DFT results

optB88-vdW//rev-vdW-DF2 run on H2 adsorbate on Al/Cu-terminated η2-CuAl(001) slab (axes b < c < a) (remark: the same calculation in rev-vdW-DF2 missed its lab check) finished: energy of adsorption (negative = exothermic) = -0.06 eV
hybrid DFT (HSE06) run on BN in F-43m, Gd on B's site, with the pure elements as reservoirs (remark: not converged with the cell's size; the guest's 4f shell is frozen; not checked against measurements) finished: formation energy ΔEf with the Fermi level at the center of the bandgap = 10.88 eV, thermodynamically stable charge state at EF = E_VBM + Eg/2 = 0.00 e, ΔEf(q = 0) with the Fermi energy at the VBM = 10.88 eV
RPBE//r2SCAN+rVV10 run on (0001) face of β-Si3N4 bearing 6.0 NH2 and 6.0 NH per 100 Å², reaction N-SiH2(NHtBu)* + N → N-SiH(NHtBu)* + NH (hydrogen abstraction by a radical; following N-H* + SiH2(NHtBu)2 → N-SiH2(NHtBu)* + tBuNH2; the grafted Si is bonded to one NH of the surface), 1.50 nm² cell (remark: not checked against measurements; no other adsorption site was searched) finished: reactant adsorption energy (negative if bound) = 0.06 eV
optB88-vdW on rev-vdW-DF2 geometries run on adsorbate-free AlN(10-10), ordered monolayer of the thiol C6H5F9S (R-SH → RS* + H*, R = 1H,1H,2H,2H-perfluorohexyl, H* on a surface anion), 2.59 molecules per nm², 2 per cell (remark: not checked against measurements) finished: reaction energy per molecule relative to the uncoated surface and gas-phase molecules (negative = favorable) = -3.77 eV
HSE06 on r2SCAN geometries run on amorphous In-Zn oxide (In:Zn = 1:5), Zn atom (bonded to 4 O at 1.92 to 2.44 Å), defect-free, quenched sample 3 (remark: such values missed their lab check; a learned potential made the glass) finished: ⁶⁷Zn quadrupole coupling constant (C_Q) = 42.8 MHz
DFT (r2SCAN) run on silver interstitial in amorphous Al3O3N, charge 0, mean over cells (remark: a learned potential made the glass) finished: Bader charge of Ag at the highest-energy point of the migration path = -0.01 e, N↑ − N↓ at the saddle point of migration = 1 Bohr magnetons, d_min(Ag–X), X = any atom, migration saddle point = 2.21 Å, transition-state strain energy of the glass matrix for migration = 2.72 eV
r2SCAN on r2SCAN+rVV10 geometries run on amorphous HfSiO4, reaction Hf-O + H2S → Hf-SH + H-O of one molecule with one Hf-O bond, at one 2.02 Å bond picked as typical, with the attacked Hf bonded to 6 O, and the leaving O to 3 Hf at angles of 113° and 147° to the bond (remark: the same calculation in r2SCAN+rVV10 missed its lab check on reaction energies; a learned potential made the glass; other bonds change too; the search is unsure in glasses with a metal; the attacked bond doesn't fully break; includes a lasting rearrangement of the glass) finished: ΔrE relative to the infinitely separated molecule and glass, negative if exoergic = 1.08 eV
r2SCAN on HSE06 geometries run on GaN, Fe_Ga–N_i complex, charge +2, spin 2, about C1 symmetry, nucleus: Ga with 4 N at 1.93 to 1.96 Å, 3.2 Å from the atom with the most spin, mean of 2 alike (remark: may be spin-contaminated) finished: nuclear quadrupole coupling constant (NQCC) of gallium-69 = -7.47 MHz, local spin population from Voronoi analysis = 0.011 electrons
DFT (r2SCAN) run on silicon at the coincidence-lattice interface of molybdenum (110) with the nitrogen-terminated (0001) face of WC-type TaN, substituting for Mo 3.1 Å from the interface plane, one solute atom per 1.05 nm², matched at 15:14 surface cells, rotated by 0.4°, TaN strained by 1.4% and -0.7% (remark: not checked against measurements; an idealized interface, with no sites tried inside the TaN) finished: E_seg relative to a substitutional site in bulk Mo (negative if bound) = -0.29 eV
r2SCAN+rVV10 run on unsupported (10-10) film of hexagonal (P-3m1) La2O3, 4 cation layers thick, indexed on a 3.9 × 3.9 × 6.1 Å cell, 2×1 cell, with 2 HF taken up on each face per 48 Å² cell (remark: not checked against measurements; sensitive to the arrangement of H; the k-mesh can miss a band edge) finished: ionisation potential averaged over the two faces = 5.96 eV, electron affinity χ (two-surface average) = 1.83 eV, calculated energy band gap (counting any surface states) = 4.14 eV
hybrid DFT (HSE06) run on extra H atom at an interstitial site near the amorphous HfO2/amorphous In2O3 interface, 3.4 Å into the amorphous HfO2 from interface 1, bonded to 1 O at charge +1, bonded to 2 Hf at charge -1, Fermi level at the VBM of amorphous In2O3, against H2 molecules (remark: one site in one model; its depth differs with its charge; not checked against measurements) finished: formation energy (q = +1) = -3.41 eV
hybrid DFT (HSE06) run on MgO in Fm-3m, Mn on Mg's site, charge +2, spin 3/2, about Oh symmetry, nucleus: Mg with 6 O at 2.06 to 2.13 Å, 3.0 Å from the atom with the most spin, mean of 12 alike finished: ²⁵Mg NQCC = -2.03 MHz, asymmetry parameter of the electric-field-gradient (EFG) tensor = 0.72, local spin population from Voronoi analysis = 0.002 electrons, Ns↑ − Ns↓ in the atom's PAW sphere = 0.001 electrons
DFT (PBEsol) run on Mg substituting for Rh at the Σ3 (111)[1-10] symmetric tilt grain boundary in RhAl with the CsCl structure, one solute atom per 0.61 nm² (remark: not checked against measurements; the fracture surfaces are metastable) finished: Rice-Wang strengthening energy per solute atom (positive = strengthening, negative = embrittling), solute in its most stable site on either fracture surface = -1.66 eV
DFT (r2SCAN) run on hexagonal Pd2Si in P-62m, Fe2P-type structure, in tension along [0001], other stresses relaxed (remark: past the first instability in r2SCAN) finished: ΔV/V0 at 12.5% tensile strain = 3.7 %, ΔV/V0 at 15% tensile strain = 4.7 %, ΔV/V0 at 17.5% tensile strain = 5.8 %, ΔV/V0 at 20% tensile strain = 7.0 %, ΔV/V0 at 22.5% tensile strain = 8.3 %, ΔV/V0 at 25% tensile strain = 9.6 %
DFT (r2SCAN) run on HfZrO4 in Pc, interstitial O next to interstitial O, polar orthorhombic phase, Hf and Zr in alternate (001) planes, charge 0, at a 3-fold site of O, C1 symmetry, local vibrational mode: the highest of 2, mainly a stretch of O-O (remark: its lab check passed, but had no case like this; the structure may be metastable in r2SCAN) finished: harmonic frequency = 942 cm-1, harmonic frequency with ¹⁸O replacing ¹⁶O at both O sites of the defect = 921 cm-1, harmonic vibrational frequency with one ¹⁶O atom 1.45 Å from the defect's O replaced by ¹⁸O = 913 cm-1
RPBE run on Ni at the Rh(111)/N-terminated wurtzite AlN(000-1) coincidence interface, one solute atom per 0.75 nm², matched at 4:3 surface cells, rotated by 30°, AlN strained by -0.1% and -0.1% (remark: the same calculation in r2SCAN missed its lab check; an idealized interface, with no sites tried inside the AlN; includes a transfer of charge that parted faces wouldn't have) finished: Rice-Wang strengthening energy per solute atom (positive = strengthening, negative = embrittling), solute remaining on the AlN surface = -0.53 eV